DFT results

HfTiBi in #62 was studied in r²SCAN+SOC, where its density of states within about 0.4 eV of the Fermi energy equals 0.731 states/eV per atom. A neutral Pt-on-Ge antisite (site 1 of 3) in Ca2Pt3AgGe4 in P-4m2 (30-atom cell) was studied in MGGAC, where its density of states within about 0.4 eV of the Fermi energy equals 0.450 states/eV per atom. Within HSE06 hybrid DFT, Mn on the Co site (Mn$_{\mathrm{Co}}$) in FeCoNi$_2$B$_2$ in #8 (substitution level 1/6) is found to have a density of states within about 0.4 eV of the Fermi energy of 0.229 states/eV per atom, a spin polarization around the Fermi energy of -1.02 %, a net magnetic moment of the simulation cell (spin only) of 32.41 μB and a largest single-site spin moment (m$_{max}$) of 3.604 μB. Within HSE06 hybrid DFT, As on the O site (As$_{\mathrm{O}}$) (site 3 of 3) in La$_3$SnO$_3$ in #2 (substitution level 1/12) is found to have a density of states within about 0.4 eV of the Fermi energy of 0.152 states/eV per atom. Ca$_3$Mg$_7$Ag$_4$ in #12 was studied in HSE06 hybrid DFT, where its density of states within about 0.4 eV of the Fermi energy equals 0.450 states/eV per atom. A neutral vacant Sb site (Va$_{\mathrm{Sb}}$) (next to 3 Cu) in Ba$_2$PtCuSb$_2$ in #187 (simulation box of 24 atoms) was studied in HSE06 hybrid DFT, where its density of states within about 0.4 eV of the Fermi energy equals 0.233 states/eV per atom. RuCo$_2$PtAl$_4$ in #65 was studied in HSE06 hybrid DFT, where its density of states within about 0.4 eV of the Fermi energy equals 0.222 states/eV per atom. Te on the S site (Te$_{\mathrm{S}}$) in Nb$_5$S$_4$ in #87 (substitution level 1/12) was studied in r2SCAN meta-GGA, where its density of states within about 0.4 eV of the Fermi energy equals 0.484 states/eV per atom. Within HSE06 hybrid DFT, Ba4SrCa3 in P4/mmm is found to have a density of states within about 0.4 eV of the Fermi energy of 1.388 states/eV per atom. Ti$_4$ZnGa$_{11}$ in #99 was studied in TASK, where its density of states within about 0.4 eV of the Fermi energy equals 0.264 states/eV per atom. Within TM, ZrCu$_5$ in #191 is found to have a density of states within about 0.4 eV of the Fermi energy of 0.705 states/eV per atom. Al on the Ge site (Al$_{\mathrm{Ge}}$) (site 5 of 8) in Sn$_3$Ge$_8$Si$_3$ in #8 (substitution level 1/16) was studied in optB88-vdW, where its density of states within about 0.4 eV of the Fermi energy equals 0.136 states/eV per atom. AlB2-type HfB2 in P6/mmm was studied in HSE06 hybrid DFT, where its density of states within about 0.4 eV of the Fermi energy equals 0.086 states/eV per atom. Within r2SCAN meta-GGA, Ga substituting for Ge in TaMn2Ge in P4/mmm (12.5% Ga) is found to have a density of states within about 0.4 eV of the Fermi energy of 0.437 states/eV per atom, a spin polarization around the Fermi energy of -70.01 %, a net magnetic moment of the simulation cell (spin only) of 8.826 μB and a largest single-site spin moment (m$_{max}$) of 0.799 μB. Pd substituting for Cu (6-fold site) in ScCu5 in P6/mmm (3.33% Pd) was studied in vdW-DF3-opt1, where its density of states within about 0.4 eV of the Fermi energy equals 0.565 states/eV per atom. Within r2SCAN meta-GGA, RuPdGaAl in #216 is found to have a density of states within about 0.4 eV of the Fermi energy of 0.341 states/eV per atom.